formula, theory, remark, result
lone Hf adatom at a square-microfaceted A step on Pt(111), r2SCAN+rVV10, "this method missed its lab check on barriers; the adatom is metastable, as it's lower once it enters or rearranges the surface; the slab's magnetism may be an artefact", "terrace hopping barrier, upper terrace 0.144 eV; migration barrier along the step bottom, by hopping 0.776 eV; energy barrier for an adatom at the upper step edge to hop down to the lower terrace 1.131 eV; Ehrlich-Schwoebel (ES) barrier, hopping mechanism, as descent saddle minus terrace saddle 1.033 eV; Eex for descent of the step (from the upper edge) 0.032 eV; Ehrlich–Schwöbel barrier via atomic exchange (saddle-point energy at the step minus that on the terrace) -0.066 eV"
a single Sn adatom at an A step (with a square microfacet) of Ir(111), RPBE, the same calculation in r2SCAN+rVV10 missed its lab check on barriers, "terrace hopping barrier, upper terrace 0.128 eV; migration barrier along the step bottom, by hopping 0.530 eV; energy barrier for an adatom at the upper step edge to hop down to the lower terrace 0.114 eV; Ehrlich-Schwoebel (ES) barrier, hopping mechanism, as descent saddle minus terrace saddle 0.012 eV"